Calculated properties

Sn4Se3STe4, two-dimensional (2D) nanosheet by MACE-MPA-0 (machine-learned potential) → alloy formation energy referenced to the corresponding SnSeTe and SnSTe sheets 0.515 meV/atom
Sn2SeSTe2, two-dimensional (2D) nanosheet by MACE-MPA-0 (machine-learned potential) → alloy formation energy referenced to the corresponding SnSeTe and SnSTe sheets -0.090 meV/atom